Calculated properties

Within PBEsol+U, LiAg3Cl4 (I-42m) is found to have a directional harmonic mean hole mass ⟨1/m$_{h}$*⟩⁻¹ of 1.284 m_0.
Within r²SCAN, the (110) face of Zr$_{2}$TiNbN$_{4}$ (P4mm) (film thickness 4.4 Å) is found to have a surface energy γ of 1.4 J/m².
Within r²SCAN, the (110) face of Ti$_{2}$Mo$_{2}$Ru (I4/mmm) (film thickness 6.5 Å) is found to have a work function φ of 4.5 eV.
Within HSE06, the (110) face of SrGaP (Pnma) (film thickness 7.7 Å) is found to have a theoretical minimum vertical band gap of 0.289 eV.
The (110) face of TiTaNbRu$_{3}$ (P4mm) (film thickness 8.6 Å) was studied in r²SCAN, where its work function φ equals 4.7 eV.
An isolated sheet of Ca$_{2}$MnBr$_{6}$ (C2/m) (1-layer-thick film) was studied in SCAN, where its electron affinity χ equals 3.8 eV.
Within r²SCAN, a slab model of the (101) surface of Ta$_{3}$WRu$_{2}$ (~9 Å thick ({310} of the parent cubic lattice), outermost Ru replaced by Cu) is found to have a theoretical E$_{gap}$ of 0.0 eV.
Mg3V2O8 (R-3m) was studied in HSE06, where its cell length a equals 5.997 angstrom and its lattice constant c equals 13.71 angstrom.
Within r²SCAN, the (100) surface of La3Cu2Sn2 (Immm) (4.4 Å film) is found to have an average DOS within approximately ±0.2 eV of the Fermi level of 0.616 states/eV per atom, a degree of spin polarisation around E$_{F}$ of 45.13 % and a maximum spin magnetic moment on a single atom of 0.076 μB.
Al2SiTe (I-42d) was studied in optB88-vdW, where its theoretical E$_{gap}$ equals 1.2 eV.
Within r²SCAN, the (100) face of TiFePt$_{2}$ (I4/mmm) (film thickness 3.8 Å) (remark: doubtful) is found to have a magnetic moment per atom of 0.6 μB per atom.
Within PET-OMat-S (machine-learned potential), Li3CeSb2 (P-3m1) is found to have a mean atomic volume of 23 Å^3/atom.
A Nb dopant on a Hf site ($\mathrm{Nb_{Hf}}$) in ordered Hf$_{0.5}$Zr$_{1.5}$N (Cmmm) (1 of 4 replaced) was studied in optB88-vdW (remark: doubtful: it includes the strain energy of another functional's geometry), where its energy of substitution equals 0.6 eV.
Within BEEF-vdW, a Pd dopant on an Al site ($\mathrm{Pd_{Al}}$) in L21 NbRu$_{2}$Al (1 of 8 replaced) (remark: doubtful: it includes the strain energy of another functional's geometry) is found to have an energy of substitution of 2.8 eV.
Within HSE06, the neutral Se vacancy ($\mathrm{V_{Se}}$) (next to 3 Cd and 1 Pb) in PbCd$_{3}$Se$_{3}$Te (Pmm2) (32 atoms per supercell, pure elements as reference) is found to have an E$_{form}$ of 2.7 eV.
Within r2SCAN+SOC, Sr$_{3}$Li$_{2}$AuSn$_{3}$ (R32) is found to have a mean atomic volume of 28 Å^3/atom.
Al substituting for In in Ag7In (Fm-3m) (1 in 4) was studied in r²SCAN, where its cell length a equals 8.257 angstrom, its average of the 12 shortest interatomic distances from the doping site equals 2.869 angstrom and its volumetric strain based on volume per atom equals -1.126 %.
The (11$\bar{2}$0) face of Au$_{2}$SnBi (P$\bar{6}$m2) (film thickness 6.7 Å) was studied in PBEsol, where its average DOS within approximately ±0.2 eV of the Fermi level equals 0.463 states/eV per atom.
Within PBEsol, an Au dopant on a Cu site ($\mathrm{Au_{Cu}}$) (4-fold site) in MgCu$_{5}$O$_{8}$ (I$\bar{4}$m2) (1 of 10 replaced) (remark: not the ground state) is found to have a cell length a of 5.868 angstrom, a lattice constant c of 8.423 angstrom, an average of the 4 shortest interatomic distances from the doping site of 2.099 angstrom and a volumetric strain based on volume per atom of 3.022 %.
The (010) surface of MoAs2 (C2/m) (8.2 Å film) was studied in r²SCAN, where its average DOS within approximately ±0.2 eV of the Fermi level equals 0.558 states/eV per atom.
Within PBEsol, Zn$_{2}$HgO$_{3}$ (C2/m) is found to have a mean atomic volume of 12 Å^3/atom.
Within HISS, InSb5Te9 (Cm) is found to have a theoretical minimum vertical band gap of 0.805 eV.
A Sc dopant on a Ti site ($\mathrm{Sc_{Ti}}$) in TiRhAs (Pnma) (1 of 8 replaced) was studied in HSE06, where its average DOS within approximately ±0.4 eV of the Fermi level equals 0.309 states/eV per atom.
Within PET-OMat-S (machine-learned potential), NbMo$_{3}$Ir$_{6}$Co$_{6}$ (Imm2) is found to have a G$_{VRH}$ of 141.3 GPa, a modulus of elasticity (Hill average) of 360.3 GPa, a highest Γ-point phonon frequency of the simulation cell of 276.7 cm^-1, an energy relative to the composition-weighted average of Mo$_{2}$Ir$_{3}$Co$_{3}$ and Nb$_{2}$Ir$_{3}$Co$_{3}$ in their P$\bar{6}$m2 forms of -1.796 meV per atom, a ν$_{VRH}$ of 0.275 and an aggregate compressional wave velocity V$_{P}$ of 5.593 km s⁻¹.